step in which adsorbed W(CH₃)₆ and adsorbed H react to give adsorbed W(CH₃)₅ and adsorbed CH₄ on W(110)
functional: r2SCAN+rVV10//rev-vdW-DF2
remark: this method puts whole depositions too far uphill
reaction energy (each species adsorbed separately): -3.56 eV

amorphous InGaZnO4, Ga atom (bonded to 4 O; 3.28 Å from the defect) at an O vacancy with one H 2.2 Å away (charge -1; as H on metal; the missing O was bonded to 1 Ga and 2 Zn; the metals nearest to the vacant site are Zn at 1.6 Å, Ga at 1.7 Å, Zn at 1.7 Å, Zn at 2.7 Å and Zn at 3.3 Å)
functional: r2SCAN
remark: such values missed their lab check; a learned potential made the glass; it may ionize in a larger cell; metals trap two of the electrons, and in HSE06 such forms are almost never as stable as charge +1
quadrupole coupling C_Q of ⁷¹Ga: -22.3 MHz
field-gradient asymmetry η: 0.71